Computed values

compound; symmetry; case; theory; remark; result
TiMoS₃Te; P3m1; -; PBE+D3(BJ); doubtful; spin polarization near EF 3.48 %
MnS2; Fd-3m; -; MS2; doubtful: the average over energy may be far from the value at the Fermi level itself, and can even change the other way; spin polarization near EF -19.32 %
TiVS₄; P2/m; free-standing 2D crystal, 1-layer; PBE+D3(BJ); doubtful; "spin polarization near EF 26.04 %; maximum atom-resolved spin moment 0.437 μB"
Au₃Ag₂Cu₇; P4̄m2; manganese substituting for copper (Mn_Cu) (site 2 of 4), doped with 7.14% manganese; PBEsol; -; "spin polarization near EF -11.33 %; total spin magnetic moment of the cell 4.249 μB; maximum atom-resolved spin moment 3.872 μB"
bcc Fe; Im3̄m; (110) surface, thickness t = 5.9 Å; PBEsol; -; "spin polarization near EF -15.23 %; maximum atom-resolved spin moment 2.517 μB"
fcc Ni; -; (001) surface, thickness t = 5.3 Å; LDA; -; "spin polarization near EF -80.70 %; maximum atom-resolved spin moment 0.740 μB"
Cu3Au-type MnPt₃; -; (111) surface, thickness t = 11.2 Å; optB86b-vdW; -; "spin polarization near EF 7.53 %; maximum atom-resolved spin moment 3.869 μB"
rock salt NiO; -; (001) surface, thickness t = 12.6 Å; revPBE; "not the ground state; doubtful"; spin polarization near EF -3.48 %
FeCo; Cmmm; (010) surface, thickness t = 8.1 Å; PBE; -; "spin polarization near EF -68.93 %; maximum atom-resolved spin moment 2.867 μB"
HfZr2VSe8; C2/m; sheet, 1 layer; PBE+D3(BJ); -; spin polarization near EF 81.60 %
Fe₂PtPd; Pmmm; (110) surface, thickness t = 4.3 Å; PBEsol; doubtful; spin polarization near EF -57.40 %
hexagonal Ce₂O₃; -; (0001) surface, thickness t = 11.9 Å; PBEsol; -; "spin polarization near EF 97.64 %; maximum atom-resolved spin moment 0.913 μB"
L12 MnZn3; Pm-3m; (111) surface, 4.4 Å film; PBE; "not the ground state; doubtful"; spin polarization near EF -50.53 %
Mn6Ni16Ge7; Fm-3m; -; vdW-DF2; doubtful: the average over energy may be far from the value at the Fermi level itself, and can even change the other way; spin polarization near EF -14.34 %
Co₂CrSi; Fm3̄m; -; r2SCAN; doubtful: the average over energy may be far from the value at the Fermi level itself, and can even change the other way; spin polarization near EF 98.17 %
L11 NiCu; R3̄m; (112̄0) surface, thickness t = 8.6 Å; RPBE; doubtful; spin polarization near EF -53.91 %
MnVO₄; Cmmm; (100) surface, thickness t = 6.4 Å; PBE; doubtful; spin polarization near EF 79.99 %
L12 Fe3Pt; Pm-3m; (111) surface, 8.5 Å film; PBEsol; doubtful; spin polarization near EF -59.53 %
Heusler VMn₂Al; -; gallium substituting for aluminum (Ga_Al), doped with 25% gallium; PBEsol; doubtful: the average over energy may be far from the value at the Fermi level itself, and can even change the other way; spin polarization near EF -75.37 %
L10 CoPt; P4/mmm; (110) surface, 7.5 Å film; PBEsol; doubtful; spin polarization near EF -64.14 %
CoPt₂Cu; Pmmm; (110) surface, thickness t = 8.6 Å; r2SCAN; doubtful; spin polarization near EF -37.59 %
6H-perovskite LiBa₃Ru₂O₉; -; -; PBE; not the ground state; "spin polarization near EF 52.17 %; maximum atom-resolved spin moment 1.127 μB"
VSe₂; -; free-standing 2D crystal; PBE; doubtful: the average over energy may be far from the value at the Fermi level itself, and can even change the other way; spin polarization near EF 7.57 %
MnPd₄Zn; P2₁/m; (010) surface, thickness t = 8.3 Å; r2SCAN; "not the ground state; doubtful"; spin polarization near EF -1.45 %
PtPd₂Ni; R3m; -; LDA; -; "spin polarization near EF -23.57 %; maximum atom-resolved spin moment 0.709 μB"
MnZn; Pm-3m; (110) surface, 6.2 Å film; PBEsol; doubtful; spin polarization near EF -54.42 %
güggenite (MgCu₂O₃); -; (010) surface, thickness t = 4.8 Å; PBE; doubtful; spin polarization near EF -33.30 %
Ni₇Au; Fm3̄m; zinc substituting for gold (Zn_Au), 1/4 substitution; LDA; doubtful; "spin polarization near EF -54.45 %; total spin magnetic moment of the cell 14.25 μB"
Fe₅CoNi₂; Cmm2; (010) surface, thickness t = 3.8 Å; PBEsol; doubtful; spin polarization near EF -59.23 %
CoAg; P-6m2; (11-20) surface, 5.3 Å film; PBEsol; doubtful; spin polarization near EF -64.47 %
CoCu; P6̄m2; (112̄0) surface, thickness t = 7.4 Å; PBE; doubtful; spin polarization near EF -72.40 %
Co2FeAl; Fm-3m; -; LDA; doubtful: the average over energy may be far from the value at the Fermi level itself, and can even change the other way; spin polarization near EF -18.65 %